| Crystal | Space group | Case | Method | Result |
|---|---|---|---|---|
| cubic Be₃Cs₂F₁₂Mg₂ | P2₁3 | (100) surface | r²SCAN | specific surface energy 0.6 J m-2 |
| monoclinic As₄CrMg₅ | P2₁/m | - | r2SCAN+rVV10 | computed energy gap 0.0 eV |